DFT results

1. Ir(111), with a quarter layer of O in fcc hollows (2×2), surface Ir atom (bonded to 9 Ir, and to F of the adsorbate; 1.2 Å below the adsorbate-free surface's top heavy atom; one of 2 alike) beside reacted XeF2 (split into Xe (on Ir) and 2 × F (on Ir)), coverage 0.98 per nm²: PBEsol ΔSCF on r²SCAN+rVV10 geometries (remark: its lab check passed, but had no case like this; other products may be lower) E_B(Ir 4f7/2) (E_F = 0, calibrated to one experimental line) 60.84 eV, binding energy offset of the iridium 4f7/2 photoemission peak from the substrate's own peak 0.03 eV